Formula, Space group, Functional, Result
P6 Rb7 Se21 Th2, "P-1, No. 2", r2SCAN+rVV10, selenium 4p occupation number per atom 4.6; band center ε_4p − E_VBM of occupied Se states -2.07 eV
Cu1 Ni5, "P4/mmm, No. 123", r²SCAN, L* (CIELAB colour) 86; CIELAB a* 0.00; b* coordinate in CIELAB colour space 1; CIELAB chroma C* 1
Cu2 Mn1 S2 Se2 Sn1, "C2, No. 5", r²SCAN, tin 5p occupation number per atom 2.0; selenium 4p occupation number per atom 4.8; band center ε_4p − E_VBM of occupied Se states -3.58 eV; sulfur 3p occupation number per atom 4.8; band center ε_3p − E_VBM of occupied S states -4.17 eV
Al2 Ba2 Sb3, "C2/m, No. 12", r2SCAN+rVV10, shear modulus 14.6 GPa; tensile modulus 38.5 GPa; negative ratio of transverse to axial strain 0.32; theoretical density 4.97 g/cc; modulus of hydrostatic compression 35.7 GPa; A^U 1.8